DFT results

BEEF-vdW on rev-vdW-DF2 geometries predicts that an ordered monolayer of the thiol C12H10S (R-SH → RS* + ½ H2, R = biphenyl-4-yl) on pristine Cu(100) (5.26 × 10¹⁴ molecules/cm², 2 per cell) (remark: not checked against measurements; without the metal adatoms that real thiolates bind) has a reaction energy per molecule (from the uncoated surface and the gas, negative if favourable) of -1.12 eV.

r2SCAN+rVV10 on rev-vdW-DF2 geometries gives an ordered monolayer of the silanetriol C2H8O3Si (O-H* + R-Si(OH)3 → O-Si(OH)2R* + H2O, R = ethyl) on (0001) plane of low quartz (α-SiO2) with a silanol number of 9.7 OH/nm² (all geminal) (4.87 × 10¹⁴ molecules/cm², 1 per cell) (remark: not checked against measurements; the silanes aren't cross-linked) a reaction energy per molecule (from the uncoated surface and the gas, negative if favourable) of -0.63 eV.